Relaxed structures from a DFT study of these cases:
- perovskite SrZrO3 with 4 Sn for Zr in 8 formula units; one quasi-random cell, stress-free
- perovskite SrSnO3; stress-free

They can include metastable forms, forms that only their symmetry keeps from distorting, and reference structures, such as a clean host or a free molecule. Many lattices were held, and may come from another functional. Learned potentials proposed many of the starting structures, and made any amorphous part.

A crystal, started in the perovskite structure (SnSr2ZrO6), relaxed in PBEsol with the lattice free:
{"group": "P-1", "cell": {"a": 8.122, "b": 8.139, "c": 8.14, "alpha": 90.39, "beta": 90.05, "gamma": 90.04}, "sites": [["O", "2i", 0.0339, 0.0343, 0.2485], ["O", "2i", 0.0391, 0.2491, 0.9626], ["O", "2i", 0.0411, 0.5338, 0.7517], ["O", "2i", 0.0418, 0.7501, 0.4664], ["O", "2i", 0.2487, 0.5241, 0.0471], ["O", "2i", 0.2499, 0.9544, 0.9727], ["O", "2i", 0.25, 0.4509, 0.471], ["O", "2i", 0.2514, 0.0317, 0.5407], ["O", "2i", 0.458, 0.7514, 0.466], ["O", "2i", 0.4588, 0.5323, 0.7504], ["O", "2i", 0.4619, 0.0385, 0.2497], ["O", "2i", 0.4655, 0.2481, 0.9654], ["Sn", "1a", 0, 0, 0], ["Sn", "1c", 0, 0.5, 0], ["Sn", "1d", 0.5, 0, 0], ["Sn", "1f", 0.5, 0, 0.5], ["Sr", "2i", 0.2477, 0.2599, 0.23], ["Sr", "2i", 0.2487, 0.7705, 0.2359], ["Sr", "2i", 0.2509, 0.2677, 0.7393], ["Sr", "2i", 0.2527, 0.7635, 0.7314], ["Zr", "1b", 0, 0, 0.5], ["Zr", "1e", 0.5, 0.5, 0], ["Zr", "1g", 0, 0.5, 0.5], ["Zr", "1h", 0.5, 0.5, 0.5]]}

A crystal, started in the perovskite structure (SnSr2ZrO6), relaxed in r2SCAN+rVV10 with the lattice free:
{"group": "P-1", "cell": {"a": 8.13, "b": 8.143, "c": 8.145, "alpha": 90.21, "beta": 90.03, "gamma": 90.03}, "sites": [["O", "2i", 0.0309, 0.0328, 0.2476], ["O", "2i", 0.0346, 0.2491, 0.965], ["O", "2i", 0.0401, 0.5321, 0.7525], ["O", "2i", 0.0415, 0.7503, 0.4677], ["O", "2i", 0.248, 0.5225, 0.0451], ["O", "2i", 0.25, 0.9608, 0.9742], ["O", "2i", 0.25, 0.452, 0.4705], ["O", "2i", 0.2521, 0.0326, 0.5366], ["O", "2i", 0.4589, 0.7523, 0.4676], ["O", "2i", 0.4594, 0.5311, 0.7504], ["O", "2i", 0.466, 0.0359, 0.2495], ["O", "2i", 0.4687, 0.2474, 0.9671], ["Sn", "1a", 0, 0, 0], ["Sn", "1c", 0, 0.5, 0], ["Sn", "1d", 0.5, 0, 0], ["Sn", "1f", 0.5, 0, 0.5], ["Sr", "2i", 0.2481, 0.2573, 0.2319], ["Sr", "2i", 0.249, 0.7684, 0.2366], ["Sr", "2i", 0.2506, 0.2646, 0.7415], ["Sr", "2i", 0.2522, 0.7634, 0.7349], ["Zr", "1b", 0, 0, 0.5], ["Zr", "1e", 0.5, 0.5, 0], ["Zr", "1g", 0, 0.5, 0.5], ["Zr", "1h", 0.5, 0.5, 0.5]]}

A crystal, started in the perovskite structure (SnSr2ZrO6), relaxed in LDA with the lattice free:
{"group": "P-1", "cell": {"a": 8.049, "b": 8.068, "c": 8.07, "alpha": 90.42, "beta": 90.05, "gamma": 90.04}, "sites": [["O", "2i", 0.0343, 0.0353, 0.2483], ["O", "2i", 0.0391, 0.2491, 0.9618], ["O", "2i", 0.0427, 0.5345, 0.7519], ["O", "2i", 0.0439, 0.7501, 0.4653], ["O", "2i", 0.2484, 0.5239, 0.049], ["O", "2i", 0.2499, 0.9544, 0.9726], ["O", "2i", 0.25, 0.4484, 0.4701], ["O", "2i", 0.2516, 0.0328, 0.5415], ["O", "2i", 0.4564, 0.7515, 0.4652], ["O", "2i", 0.4567, 0.5333, 0.7504], ["O", "2i", 0.4618, 0.0392, 0.2497], ["O", "2i", 0.4651, 0.2479, 0.9645], ["Sn", "1a", 0, 0, 0], ["Sn", "1c", 0, 0.5, 0], ["Sn", "1d", 0.5, 0, 0], ["Sn", "1f", 0.5, 0, 0.5], ["Sr", "2i", 0.2477, 0.2599, 0.2289], ["Sr", "2i", 0.2488, 0.7714, 0.2351], ["Sr", "2i", 0.2508, 0.2688, 0.7389], ["Sr", "2i", 0.2526, 0.7647, 0.7303], ["Zr", "1b", 0, 0, 0.5], ["Zr", "1e", 0.5, 0.5, 0], ["Zr", "1g", 0, 0.5, 0.5], ["Zr", "1h", 0.5, 0.5, 0.5]]}
